[PW91] Cd₄TeSeS₂ (space group Cm) (remark: doubtful: it includes the strain energy of another functional's geometry): energy of formation = -0.6 eV/atom
[SevenNet-0 (machine-learned potential)] hafnium niobium oxide Hf₃NbO₈ (space group Amm2) (remark: without LO-TO splitting): top optical phonon = 622 cm-1